DFT results

PBEsol gives Au6 Bi2 Ge1 (P-3m1) a volume of 20.2 Å³ per atom.
PET-OMAD-S (machine-learned potential) predicts that the (10-10) surface of LaPtPdIn (P63mc) (12.0 Å film) has a surface energy of 1.31 J/m².
AM05 predicts that BaLaAu$_{2}$Zn$_{2}$ intermetallic (P-3m1) (remark: doubtful: it includes the strain energy of another functional's geometry) has a formation energy of -0.50 eV per atom.
r2SCAN+SOC gives F1 Hf1 S2 Tl1 (010) (P2$_{1}$/m) (t$_{film}$ = 5.5 Å) (remark: doubtful: it includes the strain energy of another functional's geometry) a surface energy of 0.60 J/m².
r2SCAN+rVV10 predicts that the (010) face of Sc$_{3}$Ir$_{2}$Co intermetallic (Cmmm) (t$_{film}$ = 20.1 Å) has a work function of 4.18 eV.
r2SCAN predicts that the (001) surface of CdGeO3 perovskite (Pnma) (10.5 Å film) has an electron affinity of 5.24 eV.
mBEEF gives Cr$_{2}$Pd$_{3}$Pt$_{5}$ intermetallic (Pm) (remark: not the ground state) a density of states within about 0.4 eV of the Fermi level of 1.111 states/eV per atom, a spin polarisation near the Fermi level of 33.14 % and a largest spin moment on one atom of 3.280 μB.
LDA gives S-site Se ($\mathrm{Se_{S}}$) (site 4 of 6) in a sheet of As1 S6 Sb3 (1 out of 18) (remark: doubtful) an ionization energy of 5.49 eV.
r2SCAN gives Al-site Cu ($\mathrm{Cu_{Al}}$) in B20 PdAl (1 out of 16) a lattice constant a of 4.860 Å, a mean distance from the doped site to its 7 nearest neighbours of 2.644 Å and a change in volume per atom of -0.294 %.
vdW-DF gives the (110) face of BaAu$_{2}$ intermetallic (I4$_{1}$/amd) (t$_{film}$ = 7.8 Å) (remark: doubtful: it includes the strain energy of another functional's geometry) a surface energy of 0.65 J/m².
PET-OMAD-S (machine-learned potential) gives neutral interstitial W ($\mathrm{W_{i}}$) in lithium tungsten fluoride (Li$_{2}$WF$_{6}$) (P-31m) (27-atom supercell, referenced to the pure elements) a formation energy of 2.38 eV.
HSE06+D3(BJ) predicts that Se-site B ($\mathrm{B_{Se}}$) (site 1 of 2) in gallium selenide (GaSe) (P-6m2) (1 out of 16) (remark: doubtful) has a net spin moment of the cell of 1 μB.
PBEsol gives Au1 S2 Sc1 Se1 Sn1 (Cmcm) (remark: without LO-TO splitting) a highest zone-center phonon of 329 cm⁻¹.
r2SCAN+SOC gives titanium platinum carbide (Ti$_{15}$PtC$_{10}$) (R3m) a density of states within about 0.4 eV of the Fermi level of 0.518 states/eV per atom.
r2SCAN predicts that a slab cut parallel to the (10-10) plane of Ti$_{4}$Nb$_{3}$Pt$_{2}$ intermetallic (thickness t ≈ 8 Å (ordered-cell indices), Pd substitution at the outermost Pt sites) has a density of states within about 0.2 eV of the Fermi level of 0.855 states/eV per atom.
r2SCAN predicts that Pb substituting for Ti (site 2 of 4) in Ti4CrCN4 (R3m) (1 in 16) has a lattice constant a of 3.026 Å, a lattice constant c of 36.94 Å, a mean distance from the doped site to its 6 nearest neighbours of 2.277 Å and a change in volume per atom of 2.813 %.